First-principles data

According to PBEsol, a (010) film of IrRh2In3 (about 13 Å thick ({110} on the underlying cubic axes), with Ga for the outermost In) has a work function of 4.8 eV.
At the r²SCAN level, magnesium orthotitanate (P-1) shows a hole mass (harmonic mean over directions) of 0.930 m_e.